Calculated properties

Ce2 N4 Pa1 U1 (P2/m, No. 10) was studied in r²SCAN, where its distance between the nearest protactinium and nitrogen atoms equals 2.40 Å, its distance between the nearest uranium and nitrogen atoms equals 2.41 Å and its distance between the nearest cerium and nitrogen atoms equals 2.59 Å.
F8 Hg2 In1 (C2/m, No. 12) was studied in r²SCAN+rVV10, where its distance between the nearest indium and fluorine atoms equals 2.06 Å and its distance between the nearest mercury and fluorine atoms equals 2.12 Å.